Calculated properties

monoclinic Hf₂NbS₈Zr (space group Pm, No. 6), ultrathin sheet, 2L
functional: rev-vdW-DF2
calculated Eg: 0.00 eV

tetragonal PdZn₃(1 0 0) surface (space group I4/mmm, No. 139), film 7.4 angstroms in thickness
functional: PBEsol
calculated Eg: 0.00 eV